Cu2SiS2Te (Imm2, #44), external pressure of 12 GPa
functional: r2SCAN+D3(BJ)-ATM+SOC
volume per atom: 18 Å3/atom